Computed values

[r2SCAN+rVV10] perovskite SrTiO3 with 1 Zn for Ti and 2 La for Sr in 8 formula units, lowest arrangement found, stress-free, space group P1, pseudocubic axes a ≤ b ≤ c (remark: not checked against measurements; omits the quantum motion that keeps real SrTiO3 non-polar; includes local shifts around the defects): mean Ti polar displacement along the a axis = 0.041 Å, mean Ti polar displacement ⟨ub⟩ = 0.029 Å, average polar displacement of Ti along c = 0.047 Å
[PBEsol] perovskite BaTiO3 with 2 Ga for Ti and 1 O vacancy in 8 formula units, lowest arrangement found, stress-free, space group P4mm, pseudocubic axes a ≤ b ≤ c (remark: not checked against measurements; includes local shifts around the defects): mean Ti polar displacement along the a axis = 0.000 Å, mean Ti polar displacement ⟨ub⟩ = 0.000 Å, average polar displacement of Ti along c = 0.151 Å
[PBEsol] SrTiO3 (perovskite, 4 f.u. cell, 1 Al in place of Ti, 1 F in place of O), most favorable arrangement found, cell and ions relaxed, space group P4, referred to pseudo-cubic axes a ≤ b ≤ c (remark: not checked against measurements; omits the quantum motion that keeps real SrTiO3 non-polar; includes local shifts around the defects): mean Ti polar displacement along the a axis = 0.000 Å, mean Ti polar displacement ⟨ub⟩ = 0.000 Å, average polar displacement of Ti along c = 0.106 Å
[r2SCAN+rVV10] Ruddlesden-Popper Sr2TiO4 supercell (4 f.u.) in which Ca replaces 2 of the Sr atoms, lowest arrangement found, stress-free, space group Cm, the ideal Ruddlesden-Popper cell's axes a ≤ b (remark: not checked against measurements; its symmetry isn't settled; includes local shifts around the defects): mean Ti polar displacement along the a axis = 0.000 Å, mean Ti polar displacement ⟨ub⟩ = 0.002 Å, average polar displacement of Ti along c = 0.010 Å, ionic polarization calculated from formal charges = 0.4 μC cm⁻²
[r2SCAN+rVV10] SrTiO3 crystallized in a perovskite lattice, stress-free, space group Cc, pseudocubic axes a ≤ b ≤ c (remark: not checked against measurements; functionals disagree on whether it's polar; its symmetry isn't settled; omits the quantum motion that keeps real SrTiO3 non-polar): mean Ti polar displacement along the a axis = 0.034 Å, mean Ti polar displacement ⟨ub⟩ = 0.033 Å, average polar displacement of Ti along c = 0.033 Å
[LDA] TiO2 in the rutile structure with Ti partially replaced by Y and Sb (1 and 1, respectively, in 8 formula units), lowest in energy of the arrangements tried, relaxed to σij = 0, C2 space group, indexed on the ideal rutile cell with a ≤ b (remark: not checked against measurements; functionals disagree on whether it's polar; undoped rutile TiO2 comes out much too soft; includes local shifts around the defects): mean Ti polar displacement along the a axis = 0.003 Å, mean Ti polar displacement ⟨ub⟩ = 0.003 Å, average polar displacement of Ti along c = 0.000 Å
[LDA] rutile TiO2 with 2 Al_Ti and 1 V_O per 8-f.u. cell, lowest-energy configuration found, (101) film coherently strained to IrO2, space group P1, ideal rutile axes (remark: not checked against measurements; undoped rutile TiO2 comes out much too soft; includes local shifts around the defects): mean Ti polar displacement along the a axis = 0.034 Å, mean Ti polar displacement ⟨ub⟩ = 0.030 Å, average polar displacement of Ti along c = 0.042 Å, ionic polarization calculated from formal charges = 11.3 μC cm⁻²
[r2SCAN+rVV10] Mg-doped rutile TiO2 (1 Mg on Ti sites and 1 on interstitial sites per 8 f.u.), lowest in energy of the arrangements tried, relaxed to σij = 0, P1 space group, indexed on the ideal rutile cell with a ≤ b (remark: not checked against measurements; undoped rutile TiO2 comes out much too soft; includes local shifts around the defects): mean Ti polar displacement along the a axis = 0.057 Å, mean Ti polar displacement ⟨ub⟩ = 0.057 Å, average polar displacement of Ti along c = 0.015 Å, ionic polarization calculated from formal charges = 9.3 μC cm⁻²